Simulation summary

According to r2SCAN+SOC, HfZrAg (110) (I4mm, #107) (11.3-Å-thick slab) (remark: doubtful: it includes the strain energy of another functional's geometry) has a surface energy γ of 1.96 J/m².
At the PET-MAD-S 1.6 (machine-learned potential) level, P substituting for C (next to 6 Ta) in Ta2Nb3C2N3 (P3m1) (1 in 8) shows a substitutional energy of 0.39 eV.
At the r2SCAN+D3(BJ)-ATM level, YIrPtSi2 (P4/nmm, #129) (remark: doubtful: it includes the strain energy of another functional's geometry) shows a formation energy of -1.22 eV/atom.
At the HSE06 level, ScZr8 (10-10) (P6/mmm, #191) (22.3-Å-thick slab) shows a work function φ of 4.28 eV.
According to MN15-L, Se on the N site in CN (Pnnm, #58) (substitution level 1/32) has a net spin magnetic moment per cell of 1 Bohr magnetons and a largest atomic spin magnetic moment of 0.398 Bohr magnetons.
According to PBEsol, CaRuNiGa2 (100) (I-4m2, #119) (6.2-Å-thick slab) has a work function φ of 4.01 eV.
At the PET-OMat-S (machine-learned potential) level, BaRhCu2 (R3m, #160) (remark: without LO-TO splitting) shows a highest Γ-point phonon frequency of 224 1/cm.
According to r2SCAN+rVV10, MnBiS2Cl (Pnma, #62) (remark: not the ground state) has a largest atomic spin magnetic moment of 4.535 Bohr magnetons.
According to rVV10, MgZnBi (C2/m, #12) has a cell volume per atom of 25.2 Å^3/atom.
At the SevenNet-0 (machine-learned potential) level, a neutral S self-interstitial in Mo3VS3Te5 (P1, #1) (relative to the pure elements, supercell of 24 atoms) (remark: doubtful: it includes the strain energy of another functional's geometry) shows an E_form of 0.94 eV.
At the r2SCAN level, Co4Cu (P-6m2, #187) shows an average DOS within approximately ±0.4 eV of the Fermi level of 0.793 states/eV per atom, a spin polarisation near the Fermi level of -66.22 % and a largest atomic spin magnetic moment of 1.868 Bohr magnetons.
At the HSE06 level, the (110) surface of Ta5Nb4Pt (P4/mmm) (9.3 Å film) shows a calculated electronic band gap of 0.00 eV.
According to HSE06, a neutral Cu vacancy defect in K3Cu3As2 (R-3m, #166) (relative to the pure elements, supercell of 32 atoms) (remark: doubtful: it includes the strain energy of another functional's geometry) has an E_form of 1.36 eV.
According to LDA, I on the Se site (next to 3 Cd and 3 Pb) in Pb4CdSe2Te3 (Cm, #8) (substitution level 1/6) (remark: doubtful: it includes the strain energy of another functional's geometry) has a substitutional energy of 0.01 eV.
At the r2SCAN+SOC level, Pb on the As site (4-fold site) in CdAs4 (P2_1/c, #14) (substitution level 1/24) (remark: doubtful: it includes the strain energy of another functional's geometry) shows a substitutional energy of 0.67 eV.
At the r2SCAN+D3(BJ) level, a neutral As vacancy defect (site 3 of 6) in GaAl6As6Sb (Cm, #8) (relative to the pure elements, supercell of 42 atoms) (remark: doubtful: it includes the strain energy of another functional's geometry) shows an E_form of 4.66 eV.